B2GP-PLYP-D3(BJ)//ωB97X-D3(BJ) predicts that electron-attachment-induced ligand dissociation of gaseous W(CO)5(py) into W(CO)5⁻ and py (py: pyridine) (remark: not checked against measurements) has a thermochemical threshold at 0 K of -0.31 eV.
HSE06 on r2SCAN+rVV10 geometries gives monoclinic P21/c HfO2 co-doped with Mg (6.25%) and Ta (12.5%) on the cation sublattice (stress-free, Hf26Ta4Mg2O64 SQS supercell, one configuration) (remark: not checked against measurements) a calculated bandgap energy (counting any defect levels) of 5.17 eV.
HSE06 on r2SCAN geometries gives Mg interstitial in a-SrTiO3 (EF = Eg/2 above the VBM) (remark: not checked against measurements; a learned potential made the glass) a most stable charge state of 2 e.
LAK on r2SCAN geometries predicts that an O atom (bonded to 2 Ga and 1 Zn at 1.83 to 1.93 Å) in amorphous In-Ga-Zn-O (In:Ga:Zn = 1:3:2) (undefected host, quenched structure no. 8) (remark: such values missed their lab check; a learned potential made the glass; the sign means little, as η is near 1) has a ¹⁷O quadrupole coupling C_Q (eQV_zz/h) of -4.31 MHz.
r2SCAN+rVV10 predicts that a 6-atom Mn cluster on bare MgO(100) (lowest form found, unreacted with the surface) (remark: this method missed its lab check) has an average adatom–adatom binding energy per atom of the cluster, isolated-adatom reference (positive = attractive) of 0.91 eV, an adatom detachment energy (one atom, final state an isolated adatom) of 1.07 eV, a binding energy per atom relative to free atoms (positive = bound) of 1.88 eV, an energy cost of dividing into two surface-bound clusters with 4 and 2 atoms of 1.87 eV and an energy cost of dividing into two surface-bound clusters with 3 and 3 atoms of 2.33 eV.
r2SCAN+rVV10 predicts that the short-circuited Ru/wz-AlN/Ru heterostructure with all layers (0001)-oriented (16 cation planes thick, hcp Ru strained to fit the film, abrupt single-domain model, planes counted from the interface that the polarization points away from) (remark: not checked against measurements) has a DOS at the Fermi level in cation layer 1 of 0.0065 per eV per cation, a DOS at the Fermi level in cation layer 2 of 0.00058 per eV per cation, a DOS at the Fermi level in cation layer 3 of 6.2e-05 per eV per cation, a DOS at the Fermi level in cation layer 4 of 6.3e-06 per eV per cation, a DOS at the Fermi level in cation layer 5 of 6.7e-07 per eV per cation and a DOS at the Fermi level in cation layer 6 of 7.9e-08 per eV per cation.
r2SCAN with semicore states gives a Zn atom (bonded to 4 O at 1.93 to 2.08 Å) in amorphous gallium zinc oxide with an atomic Ga:Zn ratio of 1:2 (undefected host, quenched structure no. 6) (remark: such values missed their lab check; a learned potential made the glass) a C_Q(⁶⁷Zn) of 26.3 MHz.
r2SCAN+rVV10 predicts that a perovskite-type SrTiO3/SrSnO3 superlattice with (110) interfaces (bilayer period of 1 + 1 cation planes, mechanically free, symmetry P21) (remark: not checked against measurements) has an average bond length dav of Sr of 2.724 Å, a length of the shortest bond to any strontium atom of 2.511 Å, an effective number of nearest neighbors around Sr of 10.0, a maximum displacement d_max of Sr from its ideal site of 0.09 Å, an average bond length dav of Sn of 2.040 Å and a length of the shortest bond to any tin atom of 2.021 Å.
r2SCAN with a full core hole gives an O atom (neighbours Ga at 1.85 Å (which has 4 O), Ga at 1.89 Å (4 O), Ga at 2.05 Å (5 O); 2.8 Å from the defect) at an O vacancy (charge +2; the missing O was bonded to 1 In and 2 Ga; nearest metals In at 2.1 Å, Ga at 2.2 Å, Ga at 2.4 Å, Ga at 3.0 Å and Ga at 3.7 Å) in amorphous In-Ga oxide (In:Ga = 1:2) (1 eV broadening, energy scale calibrated to ZnO's measured peak) (remark: not checked against measurements; a learned potential made the glass; includes a lasting rearrangement of the glass) a σ_peak (O K-edge absorption, 1st of 4 peaks) of 1.07 Mb, an O K-edge XANES peak height (absolute cross section, 2nd of 4 peaks) of 0.62 Mb, a σ_abs at the 3rd of 4 O K-edge peaks of 0.56 Mb and a σ_peak (O K-edge, peak 4 of 4) of 0.46 Mb.
HSE06 on r2SCAN geometries gives an O atom (bonded to 2 In, 1 Ga and 1 Zn; 3.26 Å from the defect) at an O vacancy holding one H (charge +1; as H on metal; the missing O was bonded to 3 In and 1 Ga; nearest metals In at 2.3 Å, In at 2.4 Å, Ga at 2.4 Å, In at 2.5 Å and Ga at 2.8 Å) in amorphous In-Ga-Zn oxide (In:Ga:Zn = 2:3:1) (remark: such values missed their lab check; a learned potential made the glass) a ¹⁷O quadrupole coupling C_Q (eQV_zz/h) of -4.71 MHz.
r2SCAN ΔSCF gives Be on C's site in 4H-SiC (P63mc) (4H polytype, charge +2, on the C site with 4 Si at 1.89 Å, atom: Be with 3 C at 1.83 to 1.84 Å and 6 Si at 2.20 to 2.44 Å, part of the defect) (remark: such values missed their lab check, which had only other elements) a Be 1s BE shift referenced to the beryllium-on-silicon defect with charge -2 of 3.64 eV.
TASK gives a Si vacancy near the interface of SiO2 on Si(001) (model 3) (4.9 Å into the Si from interface 1, at a site bonded to 4 Si) (remark: one site in one model; shallow levels aren't counted; a nearby site is lower; a lower state of another sort isn't counted; a broken-symmetry spin state) a charge state of lowest formation energy with EF at the silicon valence band edge of 0.00 e and a defect charge state with the Fermi level at the Si conduction band edge of -2 e.
harmonic transition-state theory on RPBE//rev-vdW-DF2 predicts that the reaction Rh(CH2CHCHCH2)(Cp)* → Rh(CH2CHCHCH2)* + (Cp)* on Rh(111) precovered with 1.9 (Cp) per nm² (A = 1.57 nm²) (remark: an adsorbate's ring lies on the surface, and has nearly left its metal; an adsorbed state may be short-lived; no saddle, as the path falls straight to the products; may be too fast, as any rise to the separated fragments isn't counted; the reactant is unbound in this method, so this means little) has a log10(k1/s⁻¹), forward step, T = 200 °C of 13.0, a log10(k1/s⁻¹), forward step, T = 300 °C of 13.1 and a log10(k1/s⁻¹), forward step, T = 400 °C of 13.1.
r2SCAN ΔSCF predicts that a Ga atom (with a share of the trapped electrons; neighbours O at 1.95, 2.04 and 2.15 Å; nearest metal Ga at 2.50 Å; 1.75 Å from the defect) at an O vacancy holding one H (charge -1; as H on metal; the missing O was bonded to 3 Ga; nearest metals Ga at 1.8 Å, Ga at 1.8 Å, Ga at 2.0 Å, Ga at 3.3 Å and Ga at 3.6 Å) in amorphous In-Ga oxide (In:Ga = 1:5) (remark: not checked against measurements; a learned potential made the glass; metals trap two of the electrons, and in HSE06 such forms are almost never as stable as charge +1; without the cell's charged background, about 0.2 eV higher per unit of positive charge) has a Ga 2p BE shift vs. mean Ga BE of the defect-free film of -0.49 eV.
r2SCAN+rVV10//rev-vdW-DF2 predicts that AlH2Cl(ads) on Ni2Al3(10-11) with Al termination (remark: the same calculation in rev-vdW-DF2 missed its lab check) has a surface binding energy of the adsorbate, Eb (negative if bound) of -2.48 eV and an E_f [reference phases: Al(s), HCl(g), H2(g)] of -2.58 eV.
HSE06 ΔSCF predicts that a Si atom (bonded to 4 O at 1.56 to 1.79 Å; 3.5 Å from the defect's centre; 2.9 Å into the amorphous SiO2 from the interface) at an O vacancy (charge +2; 3.4 Å into the amorphous SiO2 from the interface) in a stack of monoclinic HfO2(001) on amorphous SiO2 (remark: atoms' shifts narrowly missed their lab check; one small model of the interface; atoms move off their sites; the frozen core made Si's shifts 12% too large in test molecules) has a Si 2p core-level shift (CLS) referenced to the same atom in the defect-free cell of 1.10 eV.
HSE06 on r2SCAN geometries gives an O atom (bonded to 3 Ga; 2.91 Å from the defect) at an O vacancy (charge +2; the missing O was bonded to 2 Ga and 1 Zn; nearest metals Zn at 1.7 Å, Ga at 2.2 Å, Ga at 2.6 Å, Ga at 3.1 Å and Zn at 3.1 Å) in amorphous Ga-Zn oxide (Ga:Zn = 2:1) (remark: such values missed their lab check; a learned potential made the glass; includes a lasting rearrangement of the glass; the sign means little, as η is near 1) a ¹⁷O quadrupole coupling C_Q (eQV_zz/h) of 5.64 MHz.
r2SCAN predicts that a Zn atom (bonded to 4 O; 2.86 Å from the defect) at an O vacancy holding two H (charge +2; as one H on metal and a hydroxyl; the missing O was bonded to 4 In; nearest metals In at 2.2 Å, In at 2.2 Å, In at 2.5 Å, Zn at 3.0 Å and In at 3.1 Å) in amorphous In-Ga-Zn oxide (In:Ga:Zn = 2:1:3) (remark: such values missed their lab check; a learned potential made the glass; includes a lasting rearrangement of the glass) has a C_Q(⁶⁷Zn) of 24.1 MHz and an EFG asymmetry parameter η of 0.39.
PW6B95-D3(BJ)//ωB97X-D3(BJ) gives the gas-phase formation of Ir(C2H5)(CO)3 and Al(C2H5)2Cl from IrCl(CO)3 and Al(C2H5)3 via ligand exchange (remark: not checked against measurements) a H(products) − H(reactants) at 298 K of -59.5 kJ/mol.
HSE06 on r2SCAN geometries gives an O atom (bonded to 2 In, 1 Ga and 1 Zn; 2.64 Å from the defect) at an O vacancy (charge 0; the missing O was bonded to 1 In, 1 Ga and 2 Zn; nearest metals Ga at 1.4 Å, Zn at 1.6 Å, Zn at 1.7 Å, In at 2.7 Å and Zn at 3.3 Å) in amorphous In-Ga-Zn-O (In:Ga:Zn = 5:1:6) (remark: such values missed their lab check; a learned potential made the glass) a ¹⁷O quadrupole coupling C_Q (eQV_zz/h) of 3.61 MHz.
RPBE//rev-vdW-DF2 predicts that bond scission in Al(C2H5)3* giving Al(C2H5)2* and C2H5* on the Al-terminated (110) facet of Al3Ta bearing 17.2 Al adatoms per nm² (A = 1.4 nm²) (remark: the surface itself rearranges; the clean surface's value is doubtful) has a transition-state destabilization relative to the clean surface, both energies referenced to the gas (positive = less stable) of 0.52 eV.
r2SCAN gives an O atom (bonded to 3 In; 3.36 Å from the defect) at an O vacancy (charge 0; the missing O was bonded to 3 In; nearest metals In at 1.6 Å, In at 2.2 Å, In at 2.6 Å, In at 2.8 Å and Ga at 3.0 Å) in amorphous indium gallium oxide with an atomic In:Ga ratio of 3:1 (remark: not checked against measurements; a learned potential made the glass; with the core hole its sign may differ) an O 1s binding energy shift without final-state effects, relative to the O average in the defect-free film of -0.15 eV and an initial-state contribution to the O 1s binding energy shift, referenced to the same atom with no defect present of 0.17 eV.
rev-vdW-DF2 predicts that an ordered monolayer of the phosphonic acid C10H6F17O3P (R-PO(OH)2 → RPO3H* + ½ H2, R = 1H,1H,2H,2H-perfluorodecyl) on adsorbate-free Ir(111) surface (Γ = 2.24 molecules nm⁻², 1/cell) (remark: this kind of calculation missed its lab check; such changes were mostly too negative) has a ΔΦ of -0.91 eV.
RPBE on r2SCAN geometries gives one impact of a neutral 25 eV Ar atom on fluorinated monoclinic HfO2(-111), with 18.3 F per nm², after adding 3.1 HF per nm² (normal incidence, impact parameter 1.60 Å to F (2.5 Å below the top) and 0.76 Å to another F (3.6 Å below the top), slab at 0 K, at the instant of peak force on the projectile) (remark: not checked against measurements; one trajectory, not a mean) a potential energy U, with U = 0 for the slab at rest and the projectile infinitely far away of 9.93 eV.
ωB97M-V/C-PCM//B3LYP-D4 with no outer waters gives the aqueous equilibrium [Ga(H2O)6]³⁺ + C8H4O4²⁻ ⇌ [Ga(C8H4O4)(H2O)4]⁺ + 2 H2O (ligand, in any protonation state: phthalate) (remark: the same calculation in ωB97M-V/SMD missed its lab check) a decadic logarithm of the complexation constant at 25 °C of 34.5.
r2SCAN+rVV10 gives an unsupported (0001) nanosheet of 7 cation layers taken from the wurtzite polymorph of AlN (P6_3mc) (p(2×2), +P face capped with 3 OH⁻ and −P face with 3 H⁺, 1 Lu on Al sites per 33 Å², dopants in the top cation layer of the +P face) (remark: not checked against measurements; includes a lasting rearrangement of the host) a solution energy (taking up rock-salt LuN and giving off wurtzite AlN) of -0.992 eV per Lu.
r2SCAN ΔSCF on r2SCAN+rVV10 geometries predicts that a Br atom (bonded to Ti, and to Al of the surface; Br-Ti 2.77 Å, Br-surface Al 2.39 Å; one of 2 alike) of intact adsorbed TiBr4 on clean (0001) face of Al2O3 in the alpha phase (coverage 0.73 × 10¹⁴ cm⁻²) (remark: its lab check passed, but had no case like this; partly dissociated, with a bond stretched by over 18%) has a Br 3d5/2 core ionization energy (relative to the vacuum level of the surface with no adsorbate, calibrated using one experimental peak) of 74.35 eV.
r2SCAN gives polar orthorhombic (Pca21) Hf0.5Zr0.5O2 with Al on 6.25% of the cation sites and W on 3.12% of the cation sites (stress-free, one quasi-random Zr15Hf14Al2WO64 cell, uniform polarization reversal with the polar and spacer layers swapping roles) (remark: the same calculation in r2SCAN+rVV10 missed its lab check; another path to the same state is lower; real films switch at far lower fields) a theoretical intrinsic coercivity from the steepest slope of the polarization-reversal path, forward of 6.5 MV/cm and an intrinsic coercive field from the maximum slope of the switching path, backward of 5.9 MV/cm.
HISS predicts that an N dangling bond (backed by two Si) with added H near the interface of Si3N4 on the polar faces of Al0.25Ga0.75N (5.4 Å into the amorphous Si3N4 from interface 1, the metal face, (0001), of Al0.25Ga0.75N against Si3N4) (remark: one site in one model; shallow levels aren't counted; a lower structure may be missing; a form with H as a separate proton is probably lower; a stable charge may be missing) has a charge state with the lowest formation energy at every Fermi level in the Al0.25Ga0.75N gap of 0.00 e.
HSE06 on r2SCAN geometries gives an extra Y atom in amorphous SiOₓ with x = 1.5 (charge state +1, averaged over cells) (remark: not checked against measurements; the glass is a bond-switching model; charge or spin leaves the guest in some cells; a lower path may be missing; the glass settles at the lowest site, which raises the barrier) an effective migration barrier over 10 Å, measured from the lowest site of 2.44 eV.
PBEsol gives the band of the torsion of CH3 bonded to C (2 modes per cell) at the reacting site after the step Si-H* + Mo(NtBu)2(NMe2)2 → Si-Mo(NtBu)2(NMe2)* + HNMe2 on dimerized Si(100) slab (2×1 reconstruction, one terminal H per dimer atom) (simulation cell of 1.2 nm²) (remark: not checked against measurements; the product may have lower forms) a per-cell infrared absorption intensity for light polarized normal to the surface of 0.0 km/mol.
PW6B95-D3(BJ)//ωB97X-D3(BJ) predicts that the reactant complex of the gas-phase protolysis RuF5 + H2O2 → Ru(OOH)F4 + HF (quartet) (remark: not checked against measurements) has a ΔH(298 K) relative to separated reactants of -61.2 kJ/mol.